DFT results

compound & symmetry & system & method & cell volume per atom [Å³/atom] \\
\hline
Y$_2$RePt$_3$Si$_4$ & #115 & - & HISS & 17 \\
ScBiS$_3$ & #161 & - & PBEsol & 23 \\
Cu2CdGeTe4 & I-42m & - & HSE06 & 29 \\
SrMg3PbN4 & Cm & +3% uniaxial strain along [001] & PET-OMat-S (machine-learned potential) & 15 \\